Calculated properties

LiHgP (lithium mercury phosphide) in No. 216 | PBE+D3(BJ) | wavenumber of the lowest-lying optical phonon at the Brillouin zone centre (negative if imaginary) 167.8 cm-1
intermetallic CoAg2Al3 in No. 156, FM | r2SCAN | density of electronic states g(E) within roughly 0.4 eV on either side of the Fermi level 0.549 states/eV per atom | largest single-site spin moment (m_max) 0.000 μB
ScTeCl, nanosheet | PBEsol | effective mass of electrons 0.87 m_e
As2SiTeO8 in Pm | WC | hole effective mass (harmonic mean over directions) 0.716 m_e